Simulation summary

Formula; System; Method; Remark; Common logarithm of an upper bound on the high-pressure-limit rate constant in s⁻¹ at 200 °C; Common logarithm of an upper bound on the high-pressure-limit rate constant in s⁻¹ at 300 °C; Common logarithm of an upper bound on the high-pressure-limit rate constant in s⁻¹ at 400 °C
gas-phase reaction Al(guan)3 → Al(guan)2 + guan; guan: N,N'-diisopropyl-2-dimethylamidoguanidinato; a collision-limit estimate on PBE0-D3(BJ); not checked against measurements; -22.1; -14.3; -8.8